Simulation summary

compound	space group	case	method	remark	formation energy from the elements [eV atom⁻¹]	observed
cubic ZrAgF6	Fm-3m	-	DFT (PBEsol)	-	-2.68	-
hexagonal Sc2Co3Si	P63/mmc	-	hybrid DFT (HSE06)	-	-0.29	-
cubic Bi4SiSe8	F-43m	-	MS-B86bl	-	-0.29	-
monoclinic Au2CdSiS3Se	Cm	-	DFT (PBEsol)	-	-0.29	-
tetragonal Y4RuNi3	I4/mmm	I4/mmm order with 42% unlike pairs	hybrid DFT (HSE06)	doubtful: it includes the strain energy of another functional's geometry	-0.40	-
tetragonal CoRh6Ag	P4/mmm	-	DFT (PBEsol)	not the ground state	0.17	-
triclinic Mg3Zn3S5Se	P1	-	DFT (r2SCAN)	-	-1.28	-
FeCo2PdNi4	P-4m2	-	optPBE-vdW	doubtful: it includes the strain energy of another functional's geometry	0.02	-
monoclinic C6H4BClF3NO2	C2/c	-	r2SCAN+D3(BJ)-ATM	-	-0.84	-
orthorhombic In2CuMnS4	Amm2	-	DFT-LDA	-	-0.49	-
monoclinic Zn2Ga2N2SO	Pm	-	hybrid DFT (HSE06)	doubtful: it includes the strain energy of another functional's geometry	-0.72	-
Hf3Zr2TiPd6	Cmm2	-	DFT (PBEsol)	-	-0.59	-
hexagonal Zr2Si	P63/mmc	-	DFT (PBEsol)	-	-0.67	Zr2Si (I4/mcm): formation enthalpy -210 kJ/mol (298 K)
trigonal Hf2MoSiC4	P3m1	P3m1 order with 30% unlike pairs	SOGGA11	doubtful: it includes the strain energy of another functional's geometry	-0.18	-
V2MnIr9	P4/mmm	-	DFT (PBEsol)	not the ground state	-0.38	-
monoclinic MoPt2S6	C2/m	-	MS-PBEl	doubtful: it includes the strain energy of another functional's geometry	-0.25	-
tetragonal MoNi9As2	P4/mmm	-	DFT (r2SCAN)	-	-0.07	-
monoclinic Ge7Se6Te	C2/m	-	LAK	doubtful: it includes the strain energy of another functional's geometry	0.04	-
ZrTeSe	P1	P1 order with 54% unlike pairs	DFT (r2SCAN)	doubtful: it includes the strain energy of another functional's geometry	-1.13	-
cubic ordered Hf0.5Zr0.5Al2	F-43m	-	hybrid DFT (HSE06)	doubtful: it includes the strain energy of another functional's geometry	-0.56	-
rhombohedral ordered Sn0.1Ge0.3Si0.6	R3m	-	DFT (r2SCAN)	-	0.07	-
rhombohedral LiTePSe	R3m	-	DFT-LDA	doubtful: it includes the strain energy of another functional's geometry	-0.22	-
tetragonal AuBGeS4	I-4	-	WC	doubtful: it includes the strain energy of another functional's geometry	-0.26	-
trigonal Ba2SrZr2HfO9	P-3m1	-	hybrid DFT (HSE06)	-	-3.49	-